## reaction Ru(CH3)Cp(CO)2(g) + 8 O2(g) → Ru(s) + 6 CO2(g) + 2 CO(g) + 4 H2O(g)
ωB97M-V with measured sublimation enthalpies results
remark: this method missed its lab check
reaction enthalpy at 298 K: -34.35 eV

## tetragonal Al3Ti (No. 139), self-supporting film (orientation (101), thickness 0.79 nm), D022 structure, 9 atomic layers, both faces Al-terminated and cut 0.87 Å above the next Al layer, 300 K, current along [1-1-1]
r²SCAN results
remark: not checked against measurements
ballistic conductance per width: 3.96 G₀/nm
ballistic conductance per cross-sectional area: 0.391 ×10¹⁵ S/m²
ratio to the bulk's ballistic conductance per area: 0.757
ratio to the bulk's conductivity (at the same constant relaxation time): 0.542

## Mo(110) slab with a single Ti-for-Mo substitution at 4.4 Å depth
BEEF-vdW on rescaled rev-vdW-DF2 geometries results
remark: the same calculation in rev-vdW-DF2 missed its lab check on pure metals
substitution energy (Ti taken from solid Ti, Mo returned to solid Mo): -0.87 eV

## gas-phase protolysis RuCp2 + HCl → RuCpCl + CpH
r²SCAN-D4//ωB97X-D3(BJ) results
remark: the same calculation in ωB97M-V missed its lab check on transition metals' reaction enthalpies
reaction enthalpy at 298 K: 186.0 kJ/mol

## an interstitial H2 molecule in amorphous InGaZnO4 of low density (5.24 g/cm³), Fermi level at the conduction band minimum, against H2 gas
HSE06 (relaxed in HSE06) results
remark: a learned potential made the glass; not checked against measurements
standard deviation over sites beside voids of the formation energy (charge 0, where H2 stays whole): 0.03 eV

## non-crystalline Si3N4 with 4.3 surface NH2 and 4.3 surface NH per square nanometer, reaction N-H* + RuCp2 → N-Ru(C5H5)* + CpH (RuCp2 = bis(cyclopentadienyl)ruthenium) at a full inhibitor layer of acetylacetone (enol) (bound by Hacac + NH2* → C5H7O2* + NH3; 3.4 per nm²), less one molecule per cell,, A = 1.16 nm², P = 10 Pa
transition-state theory on optB88-vdW//r²SCAN+rVV10 results
remark: not checked against measurements; its edge-sharing tetrahedra may be unusually reactive; one patch of a glass that a learned potential made; the slab has a lower form; with estimated vibrations
Arrhenius activation energy of the reaction from the adsorbed state (250 °C): 3.32 eV
log10 of the rate constant of the reaction from the adsorbed state in s⁻¹ (250 °C): -20.2
log10 of the reverse rate constant in s⁻¹ (250 °C): 9.0
log10 of the reaction probability per collision (250 °C): -28.9

## gaseous SiH2(SMe)⁺, singlet, cation of: dihydrido(methanethiolato)silicon
ωB97X-D3(BJ) results
zero-point energy: 1.534 eV
lowest harmonic wavenumber: 91 cm-1
highest harmonic wavenumber: 3209 cm-1

## amorphous oxide of In and Zn in the atomic ratio 1:3, 81 O atoms, no defects, quench #3
r²SCAN results
remark: not checked against measurements; a learned potential made the glass
mean initial-state O 1s binding-energy shift (of the 25 bonded to 2 In and 2 Zn, relative to the mean of all): 0.10 eV
mean initial-state O 1s binding-energy shift (of the 30 bonded to 1 In and 3 Zn, relative to the mean of all): 0.06 eV
mean initial-state O 1s binding-energy shift (of the 16 bonded to 4 Zn, relative to the mean of all): -0.16 eV

## dissociative ionization of gaseous V(OH) to V + OH⁺ + 2 e⁻ by electron impact
r²SCAN-D4//ωB97X-D3(BJ) results
remark: not checked against measurements; a ground state's spin is unsure
thermochemical threshold energy at 0 K: 17.95 eV

## CHCHCCH* → CHCHCC* + H* on Co/Si-terminated CoSi2(110)
rev-vdW-DF2 results
remark: not checked against measurements
reaction energy (each species adsorbed separately): 0.90 eV

## scandium-doped ZrO2 in the polar Pca2_1 phase, Sc on 18.8% of cation sites with compensating V_O on 4.69% of O sites, stress-free, Zr26Sc6O61 SQS supercell, one configuration
r²SCAN+rVV10 results
remark: a more distorted form of the stress-free polar phase is lower
density: 5.584 g/cm³
effective polar phonon frequency: 274 cm-1

## C2H5 on the Al/Ni-terminated (110) surface of NiAl
rev-vdW-DF2 results
remark: this method missed its lab check
formation energy (against CH4(g) and H2(g)): 1.50 eV

## RuF4 + HF abstraction channel of the gas-phase H + RuF5 reaction
r²SCAN-D4//ωB97X-D3(BJ) results
remark: the same calculation in ωB97M-V missed its lab check on transition metals' reaction enthalpies
reaction enthalpy at 298 K: -263.7 kJ/mol

## tin on the indium site with added hydrogen near the interface of a-HfO2 on a-In2O3, depth in a-In2O3 = 0.3 Å, relative to interface 1
r²SCAN results
remark: one site in one model; its depth differs with its charge; not checked against measurements
passivation reaction energy (negative if exothermic) exchanging atoms with H2 molecules (Fermi level at mid-gap of amorphous In2O3): -1.65 eV

## (-111)-oriented monoclinic HfO2 after surface hydroxylation (2.3 × 10¹⁴ terminal and 2.3 × 10¹⁴ bridging OH groups/cm²), N atom (in C6H15HfN2; bonded to 2 C and Hf, and to Hf of the surface; N-C 1.46 to 1.49 Å, N-Hf 2.15 Å, N-surface Hf 2.27 Å) of the adsorbed product of the step O-Hf(NEtMe)3* → O-Hf(NEtMe)(NMeCHMe)* + HNEtMe (earlier: Hf(NEtMe)4 binds at O-H and loses NEtMe as HNEtMe), surface concentration Γ = 0.76 nm⁻²
PBEsol ΔSCF on r²SCAN+rVV10 geometries results
remark: not checked against measurements; the product may have lower forms
core-level N 1s binding-energy shift (relative to N bonded to 2 C and Hf in gaseous Hf(NEtMe)4): -0.05 eV

## TaN(001)/a-Al2O3/TaN(001) stack with 4.8 extra O atoms per nm², model's only Al atom bonded to five O and one N in the amorphous Al2O3 in a stack
PBEsol on r²SCAN geometries results
remark: atoms' shifts narrowly missed their lab check; one small model of the interface; the stack has a lower, rebuilt form; the shift's zero is unsure by a few tenths of an eV; the frozen core made Al's shifts 12% off in test molecules
initial-state Al 2p binding-energy shift (relative to the mean line 3 to 5.5 Å from the metal in the amorphous Al2O3): 0.09 eV

## 4H-SiC (P63mc), Cl on C's site next to interstitial H, 4H polytype, charge +2, on the C site with 4 Si at 1.89 Å
r²SCAN results
remark: such values missed their lab check; the frozen core may make Si's shifts 10 to 20% too large
initial-state Si 2p binding-energy shift from the perfect crystal (one atom 0.5 Å from the defect's centre): 0.50 eV
initial-state Si 2p binding-energy shift from the perfect crystal (mean over 2 atoms 3.0 Å from the defect's centre): 0.60 eV
initial-state Si 2p binding-energy shift from the perfect crystal (one atom 3.1 Å from the defect's centre): 0.61 eV
initial-state Si 2p binding-energy shift from the perfect crystal (mean over 2 atoms 3.4 Å from the defect's centre): 1.64 eV
initial-state Si 2p binding-energy shift from the perfect crystal (one atom 3.5 Å from the defect's centre): 1.68 eV
initial-state Si 2p binding-energy shift from the perfect crystal (one atom 4.3 Å from the defect's centre): 0.47 eV

## the gas-phase reaction Pb(OiPr)4 → PbH(OiPr)3 + Me2CO
PBE0-D3(BJ) results
remark: not checked against measurements
activation enthalpy at 298 K (one step): 168.7 kJ/mol
activation entropy at 298 K and 1 bar (one step): 21 J/(mol K)

## N_S defect in a free-standing GaS monolayer
r²SCAN+rVV10 results
remark: a lower bound, as the guest's own compounds aren't counted; not checked against measurements
formation energy when neutral (Ga-rich, with N from N2 gas): 0.80 eV
formation energy when neutral (S-rich, with N from N2 gas): 2.26 eV

## the gas-phase reaction ZrF4(NCMe) → ZrF4 + MeCN, NCMe: acetonitrile
PBE0-D3(BJ) results
Zr-N distance to the leaving ligand in the reactant: 2.448 Å
total Wiberg-Mayer bond order to the leaving ligand: 0.26
relaxed force constant of the bond that breaks: 66 N/m
Bader charge on the leaving ligand in the reactant: 0.06 e
electronic dissociation energy to unrelaxed fragments: 95 kJ/mol

## shorted PbZr0.5Ti0.5O3 FeCAP (P4mm phase, (001) orientation) with SrO-terminated SrMoO3(001) on both sides, 17 cation planes thick, ending in (Zr,Ti)O2, ordered alloy, cubic perovskite SrMoO3 strained to fit the film, abrupt single-domain model
LDA on r²SCAN+rVV10 geometries results
remark: the same calculation in r2SCAN+rVV10 missed its lab check; carriers spilled into the film in r2SCAN+rVV10, so barriers and fields reflect a pinned band edge, not the interface; includes any change in the interface's bonding
change in the electron barrier on polarization switching (pointing away from the electrode minus toward it): 1.54 eV

## Si, Ta_{i} defect, charge 0, spin 1/2, about C3v symmetry, nucleus: Si with 4 Si at 2.32 to 2.40 Å and 1 Ta at 2.52 Å, 2.52 Å from the atom with the most spin
HSE06 results
remark: sensitive to the k-mesh; the isotropic part lacks core polarization
isotropic ²⁹Si hyperfine coupling a: 23.7 MHz
axial ²⁹Si hyperfine coupling b (A∥ = a + 2b): -1.66 MHz

## a free-standing (001) film of 12 cation layers cut from polar orthorhombic (Pca21) Hf0.5Zr0.5O2, polar axis c, Hf and Zr in alternate planes, bare, faces named by its polarization as cut
PBEsol on r²SCAN+rVV10 geometries results
remark: not checked against measurements; the film left that phase as it relaxed, and what it became depends on the search
excess energy per surface area (mean of both faces, relative to the crystal): 1.660 J/m²
energy relative to the bulk monoclinic (P21/c) phase: 284.2 meV per cation
vacuum level at the polarization's positive face minus that at its negative face: -0.01 eV

## RhH2 + Cl⁺ + 2e⁻ channel in the electron ionization of gas-phase RhH2Cl
CCSD(T)//ωB97X-D3(BJ) results
remark: not checked against measurements; a species has a lower, rearranged form
thermochemical threshold energy at 0 K: 16.05 eV

## AlF/RhAl(110), Al/Rh-terminated surface, in-plane cell area 1.01 nm²
r²SCAN+rVV10//rev-vdW-DF2 results
remark: not checked against measurements
mean adsorption energy per adsorbate (negative if bound) (1.0 per nm²): -3.43 eV
mean adsorption energy per adsorbate (negative if bound) (4.0 per nm²): -3.47 eV
mean adsorption energy per adsorbate (negative if bound) (5.9 per nm²): -3.49 eV
mean adsorption energy per adsorbate (negative if bound) (7.9 per nm²): -3.43 eV
mean adsorption energy per adsorbate (negative if bound) (9.9 per nm²): -3.31 eV
mean adsorption energy per adsorbate (negative if bound) (10.9 per nm²): -3.19 eV

## sinoite (N2OSi2), F_{O}–V_{N} pair, charge -1, spin 1/2, about C1 symmetry, nucleus: Si with 3 N at 1.75 to 1.77 Å and 1 Si at 2.51 Å, 2.51 Å from the atom with the most spin
PBEsol on HSE06 geometries results
remark: the isotropic part lacks core polarization
isotropic ²⁹Si hyperfine coupling a: -493 MHz
axial ²⁹Si hyperfine coupling b (A∥ = a + 2b): -19.5 MHz

## free pair of neutral krypton and barium atoms, lowest state found, V(r)/(Z_1Z_2e²/4πε_0r)
scalar-relativistic r²SCAN results
remark: not checked against measurements
screening function (2.4 Å apart): 0.000211
screening function (2.6 Å apart): 0.000117
screening function (2.8 Å apart): 6.54e-05
screening function (3 Å apart): 3.88e-05
screening function (3.25 Å apart): 2.34e-05
screening function (3.5 Å apart): 1.67e-05

## GaN, Li_{Ga} defect, q = -2, n_def = 1 × 10²⁰ cm⁻³, no scattering by free carriers
PBEsol (partly with r²SCAN force constants) + T-matrix and Boltzmann transport results
remark: the same calculation in r2SCAN missed its lab check on dopants that give free carriers; the defect's scattering is probably a little low
lattice thermal conductivity at 300 K (perpendicular to c): 127 W/(m K)
lattice thermal conductivity at 300 K (along c): 122 W/(m K)

## a 6-atom Sn cluster on monolayer MoS2, unreacted with the surface
rev-vdW-DF2 results
remark: the same calculation in r2SCAN+rVV10 missed its lab check
energy of the heaped or upright form less the flat-lying form: -1.14 eV

## cubic NTi (No. 225), free-standing [110] NW (diameter 1.21 nm), 36 atoms/cell, cell formula Ti18N18, 300 K, I ∥ wire axis, site-projected within atomic spheres
r²SCAN results
remark: magnetic here, unlike the bulk, perhaps spuriously
share of the ballistic conductance (on the undercoordinated atoms): 64.0 %

## amorphous Al2O3 with 7.2 OH/nm², reaction O-H* + AlMe2(OiPr) → O-AlMe2* + iPrOH (AlMe2(OiPr) = isopropoxodimethylaluminium), A = 1.11 nm² per cell
rev-vdW-DF2//r²SCAN+rVV10 results
remark: not checked against measurements; includes a surface proton's move; one patch of a glass that a learned potential made; the slab has a lower form
reaction energy (from the separated reactants to the adsorbed products): -2.16 eV
reaction energy (from the separated reactants to the separated products): -1.56 eV
desorption energy of the gaseous product: 0.61 eV

## gas-phase EI fragmentation Ga(OSiH3) + e⁻ → [SiH3O]⁺ (rearrangement ion) + Ga + 2e⁻
PBE0-D3(BJ)//ωB97X-D3(BJ) results
remark: not checked against measurements
thermochemical threshold energy at 0 K: 11.15 eV